DFT results

dihafnium silicide (101)/zinc silicon nitride (010) / r2SCAN+rVV10 / minimum distance across the interface d_min: 2.08 Å / interface dipole potential step ΔV: -1.23 eV
calcium magnesium nitride (CaMg2N2) (#164), partner: Ag(111) / r2SCAN meta-GGA / W_adh with Ag(111) (DFT, r²SCAN): 0.76 J m⁻²
MnHf3N4 (#221) / r2SCAN meta-GGA / volumetric mass density: 11.80 g/cm³ / energy above the convex hull of competing phases: 6 meV/atom / cohesive energy of the solid: 6.82 eV atom⁻¹ / total density of states (TDOS) at EF: 0.16 per eV per atom
cubic boron nitride (110)/cubic carbon(111) heterojunction, lattice match 3 / r2SCAN+rVV10 with HSE06 band edges / valence band offset (film relative to the substrate): -1.48 eV / conduction band offset (film relative to the substrate): -0.993 eV
titanium diboride (10-12)/tetracalcium trialuminate (100) / r2SCAN+rVV10 (remark: this method failed a lab check: work of separation) / work of separation (WoS): 1.89 J m⁻²
P63mc BeO(10-10) on R-3m CuAlO2(11-20) / r2SCAN+rVV10 / work of separation (WoS): 0.887 J m⁻² / minimum distance across the interface d_min: 1.68 Å / interface dipole potential step ΔV: -0.239 eV
ordered TiGe0.25Si0.75 (#11) / r2SCAN meta-GGA / V/N: 15.0 Å³/atom
C49-TiSi2 deposited on beryllium telluride (110) / r2SCAN with HSE06 band edges (remark: this method failed a lab check: a barrier's change between two contacts on one III–V crystal; this method failed a lab check: a barrier's change between two nitrides or other such compounds on Si or Ge) / Schottky barrier height for electrons: 1.64 eV / Schottky barrier height for holes: 0.765 eV
molybdenum disilicide (110)/1L-InSe / r2SCAN+rVV10 / ideal work of separation (unrelaxed): 0.758 J m⁻² / interlayer distance: 2.69 Å / WF of the contact: 4.14 eV / shift of the vacuum level caused by the 2D overlayer: 0.232 eV
Mn5B6 (#65) / r2SCAN meta-GGA / maximum atomic magnetic moment μ_max: 2.43 μB / saturation magnetization: 1.46 T / spin polarization ratio at the Fermi energy (absolute value): 23 % / energy change from FM to the most stable non-FM ordering: 8 meV per magnetic atom
P63/mmc Tc(0001) on P42/mnm ZnF2(101) / r2SCAN+rVV10 (remark: this method failed a lab check: work of separation) / work of separation (WoS): 1.15 J m⁻²
Ti2GaN(0001) on calcium sulfide (100) / r2SCAN+rVV10 with HSE06 band edges (remark: this method failed a lab check: a barrier's change between two metals on one substrate) / Schottky barrier height for electrons: 0.116 eV / Schottky barrier height for holes: 3.28 eV